First-principles data

r2SCAN with a full core hole run on amorphous oxide with a metal composition of In:Ga:Zn = 1:2:1, O atom (neighbours Ga at 1.86 Å (which has 4 O), Ga at 1.88 Å (4 O), Zn at 2.08 Å (4 O)), defect-free, quenched sample 5, rearranged to a lower form, 1 eV broadening, energy scale calibrated to ZnO's measured peak (remark: not checked against measurements; a learned potential made the glass) finished: absolute height of the 1st of 3 peaks in the oxygen K-edge absorption spectrum = 1.27 Mb, O K-edge XAS peak cross-section (peak 2 of 3) = 0.73 Mb, O K-edge XAS peak height (absolute cross section, 3rd of 3 peaks) = 0.37 Mb
r2SCAN with half a core hole run on amorphous In-Ga-Zn oxide (In:Ga:Zn = 1:1:2), O atom (neighbours Ga at 1.82 Å (which has 4 O), Zn at 1.90 Å (4 O), In at 2.10 Å (6 O)), defect-free, quenched sample 7, 1 eV broadening, energy scale calibrated to ZnO's measured peak (remark: not checked against measurements; a learned potential made the glass) finished: absolute height of the 1st of 2 peaks in the oxygen K-edge absorption spectrum = 1.05 Mb, O K-edge XAS peak cross-section (peak 2 of 2) = 0.90 Mb
r2SCAN with half a core hole run on amorphous In2O3, O atom (neighbours In at 2.15 Å (which has 6 O), In at 2.20 Å (5 O), In at 2.25 Å (6 O), In at 2.28 Å (6 O)), defect-free, quenched sample 6, 1 eV broadening, energy scale calibrated to ZnO's measured peak (remark: not checked against measurements; a learned potential made the glass) finished: absolute height of the 1st of 4 peaks in the oxygen K-edge absorption spectrum = 1.32 Mb, O K-edge XAS peak cross-section (peak 2 of 4) = 0.69 Mb, O K-edge XAS peak height (absolute cross section, 3rd of 4 peaks) = 0.82 Mb, O K-edge XAS intensity at the top of peak 4 of 4 (as a cross section) = 0.58 Mb
r2SCAN with half a core hole run on amorphous Ga-Zn mixed oxide with a molar Ga-to-Zn ratio of 1:2, O atom (neighbours Ga at 1.85 Å (which has 4 O), Zn at 2.02 Å (4 O), Zn at 2.03 Å (4 O), Zn at 2.20 Å (4 O); 2.89 Å from the defect) at an O vacancy (charge 0; the missing O was bonded to 2 Ga and 1 Zn; nearest metals Ga at 1.5 Å, Ga at 1.6 Å, Zn at 2.0 Å, Zn at 2.7 Å and Zn at 3.6 Å), 1 eV broadening, energy scale calibrated to ZnO's measured peak (remark: not checked against measurements; a learned potential made the glass) finished: absolute height of the 1st of 3 peaks in the oxygen K-edge absorption spectrum = 0.99 Mb, O K-edge XAS peak cross-section (peak 2 of 3) = 1.09 Mb, O K-edge XAS peak height (absolute cross section, 3rd of 3 peaks) = 0.64 Mb
LAK with a full core hole on r2SCAN geometries run on low-density amorphous structure of InGaZnO₄ at 4.75 grams per cubic centimetre, O atom (neighbours Ga at 1.90 Å (which has 4 O), In at 2.02 Å (4 O), In at 2.07 Å (5 O)), defect-free, quenched sample 8, 1 eV broadening, energy scale calibrated to ZnO's measured peak (remark: not checked against measurements; a learned potential made the glass) finished: absolute height of the 1st of 4 peaks in the oxygen K-edge absorption spectrum = 0.84 Mb, O K-edge XAS peak cross-section (peak 2 of 4) = 0.90 Mb, O K-edge XAS peak height (absolute cross section, 3rd of 4 peaks) = 0.47 Mb, O K-edge XAS intensity at the top of peak 4 of 4 (as a cross section) = 0.48 Mb
r2SCAN with a full core hole run on amorphous In-Ga oxide (In:Ga = 1:2), O atom (neighbours Ga at 1.87 Å (which has 5 O), In at 2.10 Å (5 O), In at 2.17 Å (6 O), In at 2.47 Å (6 O)), defect-free, quenched sample 5, 1 eV broadening, energy scale calibrated to ZnO's measured peak (remark: not checked against measurements; a learned potential made the glass) finished: absolute height of the 1st of 3 peaks in the oxygen K-edge absorption spectrum = 1.17 Mb, O K-edge XAS peak cross-section (peak 2 of 3) = 0.72 Mb, O K-edge XAS peak height (absolute cross section, 3rd of 3 peaks) = 0.47 Mb
LAK with a full core hole on r2SCAN geometries run on amorphous oxide with a metal composition of In:Ga:Zn = 10:1:1, O atom (of a hydroxyl; neighbours In at 2.14 Å (which has 5 O), In at 2.20 Å (6 O); H at 0.977 Å; 0.98 Å from the defect) at interstitial H (charge +1; as a hydroxyl; nearest metals In at 2.6 Å, Ga at 2.7 Å, In at 2.7 Å, In at 3.3 Å and In at 3.4 Å), 1 eV broadening, energy scale calibrated to ZnO's measured peak (remark: not checked against measurements; a learned potential made the glass; includes a lasting rearrangement of the glass) finished: absolute height of the 1st of 3 peaks in the oxygen K-edge absorption spectrum = 1.35 Mb, O K-edge XAS peak cross-section (peak 2 of 3) = 1.02 Mb, O K-edge XAS peak height (absolute cross section, 3rd of 3 peaks) = 0.35 Mb
r2SCAN with half a core hole run on amorphous oxide with a metal composition of In:Ga:Zn = 3:2:1, O atom (neighbours Ga at 1.82 Å (which has 4 O), Ga at 1.83 Å (4 O), In at 2.11 Å (6 O)), defect-free, quenched sample 4, 1 eV broadening, energy scale calibrated to ZnO's measured peak (remark: not checked against measurements; a learned potential made the glass) finished: absolute height of the 1st of 4 peaks in the oxygen K-edge absorption spectrum = 0.59 Mb, O K-edge XAS peak cross-section (peak 2 of 4) = 1.42 Mb, O K-edge XAS peak height (absolute cross section, 3rd of 4 peaks) = 0.94 Mb, O K-edge XAS intensity at the top of peak 4 of 4 (as a cross section) = 0.42 Mb
r2SCAN with a full core hole run on amorphous In-Zn oxide (In:Zn = 1:5), O atom (neighbours Zn at 1.91 Å (which has 3 O), Zn at 2.07 Å (4 O), Zn at 2.14 Å (4 O), In at 2.14 Å (5 O); 2.35 Å from the defect) at an O vacancy (charge +2; the missing O was bonded to 1 In and 3 Zn; nearest metals Zn at 1.7 Å, Zn at 1.9 Å, Zn at 2.5 Å, In at 2.7 Å and Zn at 3.3 Å), 1 eV broadening, energy scale calibrated to ZnO's measured peak (remark: not checked against measurements; a learned potential made the glass; includes a lasting rearrangement of the glass) finished: absolute height of the 1st of 2 peaks in the oxygen K-edge absorption spectrum = 1.15 Mb, O K-edge XAS peak cross-section (peak 2 of 2) = 0.50 Mb
r2SCAN with half a core hole run on amorphous In-Zn mixed oxide with a molar In-to-Zn ratio of 1:3, O atom (neighbours Zn at 1.91 Å (which has 4 O), Zn at 1.93 Å (4 O), Zn at 1.98 Å (4 O), Zn at 1.99 Å (4 O)), defect-free, quenched sample 7, 1 eV broadening, energy scale calibrated to ZnO's measured peak (remark: not checked against measurements; a learned potential made the glass) finished: absolute height of the 1st of 3 peaks in the oxygen K-edge absorption spectrum = 1.16 Mb, O K-edge XAS peak cross-section (peak 2 of 3) = 1.05 Mb, O K-edge XAS peak height (absolute cross section, 3rd of 3 peaks) = 0.52 Mb
r2SCAN with half a core hole run on amorphous oxide with a metal composition of In:Ga:Zn = 1:3:6, O atom (neighbours Ga at 1.86 Å (which has 5 O), Zn at 1.87 Å (4 O), Zn at 1.91 Å (4 O); 2.98 Å from the defect) at an O vacancy (charge +2; the missing O was bonded to 1 Ga and 3 Zn; nearest metals Zn at 1.7 Å, Ga at 2.3 Å, Ga at 2.6 Å, Zn at 2.8 Å and Zn at 2.8 Å), 1 eV broadening, energy scale calibrated to ZnO's measured peak (remark: not checked against measurements; a learned potential made the glass; includes a lasting rearrangement of the glass) finished: absolute height of the 1st of 3 peaks in the oxygen K-edge absorption spectrum = 1.05 Mb, O K-edge XAS peak cross-section (peak 2 of 3) = 0.77 Mb, O K-edge XAS peak height (absolute cross section, 3rd of 3 peaks) = 0.77 Mb
r2SCAN with half a core hole run on amorphous In-Ga-Zn oxide (In:Ga:Zn = 2:1:3), O atom (neighbours Ga at 1.87 Å (which has 4 O), Ga at 1.92 Å (4 O), Zn at 2.00 Å (4 O); 1.8 Å from the defect) at an O vacancy (charge +2; the missing O was bonded to 1 In, 1 Ga and 2 Zn; nearest metals Zn at 2.2 Å, Ga at 2.3 Å, Zn at 2.4 Å, In at 2.6 Å and Zn at 3.4 Å), 1 eV broadening, energy scale calibrated to ZnO's measured peak (remark: not checked against measurements; a learned potential made the glass) finished: X-ray absorption cross section at the single peak of the oxygen K edge = 1.22 Mb